Calculated properties

formula  space group  case  theory  remark  result
alpha-MoNiO4  -  Co_{Mo} (site 2 of 2), 1 in 4  hybrid DFT (HSE06)  -  substitution energy E_sub 8.16 eV
Te2As2Se  R-3m  sheet, 2 layers  HSE06+D3  -  mean nearest-neighbor separation 2.780 Å; z_max − z_min of the atomic positions 16.34 Å; mean interlayer spacing ⟨d⟩ 9.811 Å
SnPd5 (010) surface  Cmmm  11.4 Å film  DFT (PBEsol)  -  work function Φ 5.02 eV
Cd3AsCl2Br  Pm  neutral Cl interstitial, 28-atom cell, from the pure elements  DFT (PBEsol)  doubtful  energy of formation -0.61 eV
monoclinic Pt3Si  -  Au_{Pt} (site 1 of 3), 1 in 24  DFT (PBEsol)  -  density of states N(E) averaged over approximately EF ± 0.4 eV 0.309 states/eV per atom
Cr3W13  Amm2  Ti_{W} (site 2 of 7), 1 in 26  DFT (r2SCAN)  -  substitution energy E_sub -0.66 eV
VTiO3  R32  Ti_{V}×, 40-atom cell  r2SCAN+D3(BJ)  -  total magnetic moment per cell 1 μB; highest spin moment of any atom 1.853 μB
SnSi15  P3m1  V_{Si}× (site 5 of 15), 64-atom cell  TM  -  density of states N(E) averaged over approximately EF ± 0.4 eV 0.101 states/eV per atom
SnGe9Si6  R3m  V_{Si}× (site 1 of 6), 48-atom cell, from the pure elements  vdW-DF2  doubtful: it includes the strain energy of another functional's geometry  energy of formation 1.25 eV
AuNa5Br3Cl  Cm  -  DFT (r2SCAN)  -  volume per atom 25.3 Å3/atom
Mn4ScP2 (100) surface  P42/mnm  13.5 Å film  r2SCAN+rVV10  doubtful  density of states N(E) averaged over approximately EF ± 0.2 eV 0.774 states/eV per atom
Mg10Zn2Sc  P1  close pair  DFT (r2SCAN)  -  density of states N(E) averaged over approximately EF ± 0.4 eV 0.382 states/eV per atom; binding energy Eb of the defect pair (negative for attraction) 0.151 eV
AlGaSb2  Pmm2  Al_{Sb}× (site 1 of 6), 24-atom cell, from the pure elements  DFT (LDA)  doubtful: it includes the strain energy of another functional's geometry  energy of formation 1.95 eV
Cu3Ni2Pt (11-20) surface  P3m1  7.8 Å film  HISS  doubtful: it includes the strain energy of another functional's geometry  surface energy 1.47 J m⁻²
Cs3TaPo4  I-43m  -  MS0  -  volume per atom 52.2 Å3/atom
Cu2Mg2Ca (001) surface  C2/m  10.0 Å film  r2SCAN+D3(BJ)  -  surface energy 1.09 J m⁻²